DFT results

DFT (PBEsol) predicts that the band of the Si-H stretch of SiH bonded to Ge and two Si (one mode per cell) at the reacting site after the step GeH3* → GeH* + H2(g) (at two bonded surface atoms (Ge-GeH3 and Ge-H)) on otherwise H-covered Si(110) (1.3 nm² cell) (remark: the product may have lower forms) has a harmonic wavenumber of 2106 cm⁻¹.
HSE06-D3(BJ) gives the band of the O-H stretch of weakly hydrogen-bonded OH bonded to Si (one mode per cell) on amorphous SiO₂ surface model (OH coverage = 4.1 nm⁻²) (1.5 nm² cell) (remark: such values missed their lab check in r2SCAN+rVV10; one small patch, and a learned potential made the glass) a harmonic wavenumber of 3822 cm⁻¹.
DFT (PBEsol) predicts that the band of the bend of OH bonded to Hf (mixed with the bend of OH bonded to two Al; one mode per cell) at the reacting site after the step O-HfCl3* + H2O → O-HfCl2(OH)* + HCl (earlier: HfCl4 binds at O-H and loses Cl as HCl) on hydroxyl-terminated α-Al₂O₃(0001) (15.3 μ-OH/nm²) (1.4 nm² cell) (remark: such values missed their lab check in r2SCAN+rVV10; the product may have lower forms; less sure, as it couples to atoms that were held) has a harmonic wavenumber of 486 cm⁻¹.
DFT (PBEsol) predicts that the band of the antisymmetric N-H stretch of weakly hydrogen-bonded NH2 bonded to Si (2 modes per cell) at the reacting site before the step N-H* + SiMe2(NMe2)2 → N-SiMe2(NMe2)* + HNMe2 on NH₂/NH-terminated β-Si₃N₄(0001) (6.0 NH₂ nm⁻², 6.0 NH nm⁻²) (1.5 nm² cell) (remark: such values missed their lab check in r2SCAN+rVV10) has an intensity-weighted band center in the harmonic approximation of 3509 cm⁻¹.
PBEsol at r2SCAN's lattice gives the Hᵢ-Oᵢ complex in HZO (Pc) (polar orthorhombic phase, Hf and Zr in alternate (001) planes, charge -1, at a 3-fold site of O, C1 symmetry, local vibrational mode: the highest of 3 found about its light atoms, mainly a stretch of O-H) (remark: further local modes may be missing; rough, as the stretch pulls hard on its neighbours) a harmonic wavenumber of 2949 cm⁻¹.
RPBE at r2SCAN's lattice predicts that the As(Si)-Mg(Si) complex in 4H-silicon carbide (P6₃mc) (4H polytype, charge +1, Cs symmetry, local vibrational mode: the highest of 4, mostly of atoms other than the defect's Mg, in a phonon gap) (remark: its lab check passed, but had no case like this) has a harmonic wavenumber of 685 cm⁻¹.
RPBE at r2SCAN's lattice gives the F(O)-Hᵢ complex in monoclinic hafnium oxide (charge -2, at a 4-fold site of O, C1 symmetry, local vibrational mode: the highest of 3) a harmonic wavenumber of 1723 cm⁻¹.